Simulation summary

With r2SCAN+rVV10, we obtain for an unsupported 8-cation-layer HfO2 (110) slab cleaved from the monoclinic P21/c phase (3 HF adsorbed on each surface per 38 Å² cell) (remark: not checked against measurements) a mean bond length of OH bound to 3 cations (at the surface) of 2.26 Å, a mean Bader charge of OH bound to 3 cations (at the surface) of -0.67 e, a mean bond length of H2O bound to 1 cation (at the surface) of 2.20 Å and a mean Bader charge of H2O bound to 1 cation (at the surface) of 0.06 e.